Calculated properties

scalar-relativistic Hartree-Fock predicts that an isolated neutral Ga–Hf atom pair (lowest potential curve found, separated-atom asymptote set to zero) (remark: not checked against measurements) has an interaction energy (0.35 Å apart) of 7834.6 eV, an interaction energy (0.4 Å apart) of 5277.0 eV, an interaction energy (0.45 Å apart) of 3688.4 eV, an interaction energy (0.5 Å apart) of 2648.0 eV, an interaction energy (0.6 Å apart) of 1418.8 eV and an interaction energy (0.7 Å apart) of 773.3 eV.
scalar-relativistic PBE0 gives an isolated neutral N–Zn atom pair (lowest potential curve found, separated-atom asymptote set to zero) (remark: not checked against measurements) an interaction energy (0.9 Å apart) of 47.82 eV, an interaction energy (1 Å apart) of 29.71 eV, an interaction energy (1.1 Å apart) of 18.17 eV, an interaction energy (1.2 Å apart) of 10.76 eV, an interaction energy (1.3 Å apart) of 6.148 eV and an interaction energy (1.4 Å apart) of 3.365 eV.
scalar-relativistic PBE0 gives an isolated neutral Tc–W atom pair (lowest potential curve found, separated-atom asymptote set to zero) (remark: not checked against measurements; lacks spin-orbit coupling, which matters here) an interaction energy (1.1 Å apart) of 127.1 eV, an interaction energy (1.2 Å apart) of 74.12 eV, an interaction energy (1.3 Å apart) of 41.77 eV, an interaction energy (1.4 Å apart) of 22.09 eV, an interaction energy (1.5 Å apart) of 10.33 eV and an interaction energy (1.6 Å apart) of 3.537 eV.
scalar-relativistic r2SCAN gives an isolated pair of neutral S and Os atoms (lowest electronic state found, relative to the separate atoms) (remark: not checked against measurements; lacks spin-orbit coupling, which matters here) an interaction energy (1 Å apart) of 123.9 eV, an interaction energy (1.1 Å apart) of 76.03 eV, an interaction energy (1.2 Å apart) of 45.50 eV, an interaction energy (1.3 Å apart) of 26.25 eV, an interaction energy (1.4 Å apart) of 14.04 eV and an interaction energy (1.5 Å apart) of 6.321 eV.
scalar-relativistic PBE0 gives an isolated neutral Y–Ag atom pair (lowest potential curve found, separated-atom asymptote set to zero) (remark: not checked against measurements) an interaction energy (1.3 Å apart) of 52.91 eV, an interaction energy (1.4 Å apart) of 34.65 eV, an interaction energy (1.5 Å apart) of 22.74 eV, an interaction energy (1.6 Å apart) of 14.87 eV, an interaction energy (1.8 Å apart) of 6.183 eV and an interaction energy (2 Å apart) of 2.095 eV.
scalar-relativistic LDA predicts that an isolated pair of neutral Xe and Cs atoms (lowest electronic state found, relative to the separate atoms) (remark: not checked against measurements) has an interaction energy (3.75 Å apart) of -0.028 eV and an interaction energy (4 Å apart) of -0.048 eV.
scalar-relativistic Hartree-Fock gives an isolated neutral Cu–Hf atom pair (lowest potential curve found, separated-atom asymptote set to zero) (remark: not checked against measurements; lacks spin-orbit coupling, which matters here) an interaction energy (1 Å apart) of 142.8 eV, an interaction energy (1.1 Å apart) of 88.33 eV, an interaction energy (1.2 Å apart) of 55.34 eV, an interaction energy (1.3 Å apart) of 35.21 eV, an interaction energy (1.4 Å apart) of 22.90 eV and an interaction energy (1.5 Å apart) of 15.29 eV.
scalar-relativistic PBE0 predicts that an isolated neutral Zr–Mo atom pair (lowest potential curve found, separated-atom asymptote set to zero) (remark: not checked against measurements) has an interaction energy (1.3 Å apart) of 38.08 eV, an interaction energy (1.4 Å apart) of 21.03 eV, an interaction energy (1.5 Å apart) of 10.57 eV, an interaction energy (1.6 Å apart) of 4.400 eV, an interaction energy (1.8 Å apart) of -1.093 eV and an interaction energy (2 Å apart) of -2.550 eV.
scalar-relativistic PBE0 gives an isolated neutral Cl–I atom pair (lowest potential curve found, separated-atom asymptote set to zero) (remark: not checked against measurements) an interaction energy (0.6 Å apart) of 958.2 eV, an interaction energy (0.7 Å apart) of 575.3 eV, an interaction energy (0.8 Å apart) of 363.6 eV, an interaction energy (0.9 Å apart) of 241.9 eV, an interaction energy (1 Å apart) of 163.7 eV and an interaction energy (1.1 Å apart) of 111.5 eV.
scalar-relativistic LDA predicts that an isolated pair of neutral Ne and Au atoms (lowest electronic state found, relative to the separate atoms) (remark: not checked against measurements) has an interaction energy (0.6 Å apart) of 655.6 eV, an interaction energy (0.7 Å apart) of 381.8 eV, an interaction energy (0.8 Å apart) of 231.9 eV, an interaction energy (0.9 Å apart) of 144.3 eV, an interaction energy (1 Å apart) of 90.79 eV and an interaction energy (1.1 Å apart) of 57.61 eV.
scalar-relativistic LDA predicts that an isolated neutral Mg–Ag atom pair (lowest potential curve found, separated-atom asymptote set to zero) (remark: not checked against measurements) has an interaction energy (0.5 Å apart) of 1080.4 eV, an interaction energy (0.6 Å apart) of 613.2 eV, an interaction energy (0.7 Å apart) of 370.1 eV, an interaction energy (0.8 Å apart) of 233.5 eV, an interaction energy (0.9 Å apart) of 150.6 eV and an interaction energy (1 Å apart) of 96.22 eV.
scalar-relativistic ωB97M-V predicts that an isolated pair of neutral Ar and Cr atoms (lowest electronic state found, relative to the separate atoms) (remark: not checked against measurements) has an interaction energy (1.8 Å apart) of 3.535 eV, an interaction energy (2 Å apart) of 1.761 eV, an interaction energy (2.2 Å apart) of 0.936 eV, an interaction energy (2.4 Å apart) of 0.515 eV, an interaction energy (2.6 Å apart) of 0.311 eV and an interaction energy (2.8 Å apart) of 0.204 eV.
scalar-relativistic LDA predicts that an isolated neutral Cs–Bi atom pair (lowest potential curve found, separated-atom asymptote set to zero) (remark: not checked against measurements; lacks spin-orbit coupling, which matters here) has an interaction energy (1.2 Å apart) of 175.5 eV, an interaction energy (1.3 Å apart) of 120.3 eV, an interaction energy (1.4 Å apart) of 83.57 eV, an interaction energy (1.5 Å apart) of 58.40 eV, an interaction energy (1.6 Å apart) of 40.81 eV and an interaction energy (1.8 Å apart) of 19.56 eV.
scalar-relativistic ωB97M-V predicts that an isolated neutral Cu–Ge atom pair (lowest potential curve found, separated-atom asymptote set to zero) (remark: not checked against measurements) has an interaction energy (0.6 Å apart) of 806.3 eV, an interaction energy (0.7 Å apart) of 467.0 eV, an interaction energy (0.8 Å apart) of 278.0 eV, an interaction energy (0.9 Å apart) of 166.9 eV, an interaction energy (1 Å apart) of 98.08 eV and an interaction energy (1.1 Å apart) of 58.62 eV.
scalar-relativistic r2SCAN predicts that an isolated neutral In–Os atom pair (lowest potential curve found, separated-atom asymptote set to zero) (remark: not checked against measurements; lacks spin-orbit coupling, which matters here) has an interaction energy (1.1 Å apart) of 182.2 eV, an interaction energy (1.2 Å apart) of 118.2 eV, an interaction energy (1.3 Å apart) of 76.88 eV, an interaction energy (1.4 Å apart) of 50.13 eV, an interaction energy (1.5 Å apart) of 32.74 eV and an interaction energy (1.6 Å apart) of 20.90 eV.
scalar-relativistic MP2 gives an isolated neutral Br–In atom pair (lowest potential curve found, separated-atom asymptote set to zero) (remark: not checked against measurements) an interaction energy (1.6 Å apart) of 13.21 eV, an interaction energy (1.8 Å apart) of 3.244 eV, an interaction energy (2 Å apart) of -1.371 eV and an interaction energy (2.2 Å apart) of -3.371 eV.
scalar-relativistic ωB97M-V predicts that an isolated pair of neutral I and Hg atoms (lowest electronic state found, relative to the separate atoms) (remark: not checked against measurements) has an interaction energy (2.6 Å apart) of -0.588 eV.
scalar-relativistic ωB97M-V predicts that an isolated pair of neutral Y and Lu atoms (lowest electronic state found, relative to the separate atoms) (remark: not checked against measurements) has an interaction energy (2.4 Å apart) of 0.255 eV and an interaction energy (2.6 Å apart) of -0.364 eV.
scalar-relativistic Hartree-Fock predicts that an isolated neutral H–Ga atom pair (lowest potential curve found, separated-atom asymptote set to zero) (remark: not checked against measurements) has an interaction energy (0.05 Å apart) of 6095.2 eV, an interaction energy (0.07 Å apart) of 3831.1 eV, an interaction energy (0.1 Å apart) of 2254.2 eV, an interaction energy (0.125 Å apart) of 1580.8 eV, an interaction energy (0.15 Å apart) of 1160.0 eV and an interaction energy (0.2 Å apart) of 672.5 eV.
scalar-relativistic Hartree-Fock gives an isolated neutral Ar–Ru atom pair (lowest potential curve found, separated-atom asymptote set to zero) (remark: not checked against measurements) an interaction energy (0.6 Å apart) of 827.9 eV, an interaction energy (0.7 Å apart) of 505.0 eV, an interaction energy (0.8 Å apart) of 308.5 eV, an interaction energy (0.9 Å apart) of 188.3 eV, an interaction energy (1 Å apart) of 119.2 eV and an interaction energy (1.1 Å apart) of 78.51 eV.
scalar-relativistic PBE0 predicts that an isolated neutral Sr–Rh atom pair (lowest potential curve found, separated-atom asymptote set to zero) (remark: not checked against measurements) has an interaction energy (0.7 Å apart) of 840.0 eV, an interaction energy (0.8 Å apart) of 512.3 eV, an interaction energy (0.9 Å apart) of 308.9 eV, an interaction energy (1 Å apart) of 186.4 eV, an interaction energy (1.1 Å apart) of 113.5 eV and an interaction energy (1.2 Å apart) of 69.43 eV.
scalar-relativistic PBE0 gives an isolated pair of neutral Li and Bi atoms (lowest electronic state found, relative to the separate atoms) (remark: not checked against measurements) an interaction energy (0.125 Å apart) of 10162.2 eV, an interaction energy (0.15 Å apart) of 7208.6 eV, an interaction energy (0.2 Å apart) of 4023.4 eV, an interaction energy (0.25 Å apart) of 2504.7 eV, an interaction energy (0.3 Å apart) of 1666.0 eV and an interaction energy (0.35 Å apart) of 1148.1 eV.
scalar-relativistic MP2 gives an isolated neutral Fe–Se atom pair (lowest potential curve found, separated-atom asymptote set to zero) (remark: not checked against measurements; far from CCSD(T), as second order isn't enough) an interaction energy (1.3 Å apart) of 21.58 eV and an interaction energy (1.4 Å apart) of 12.53 eV.
scalar-relativistic MP2 gives an isolated pair of neutral Cu and Ga atoms (lowest electronic state found, relative to the separate atoms) (remark: not checked against measurements) an interaction energy (0.8 Å apart) of 269.5 eV, an interaction energy (1.1 Å apart) of 58.59 eV, an interaction energy (1.2 Å apart) of 35.42 eV, an interaction energy (1.3 Å apart) of 21.53 eV, an interaction energy (1.4 Å apart) of 12.78 eV and an interaction energy (1.5 Å apart) of 7.144 eV.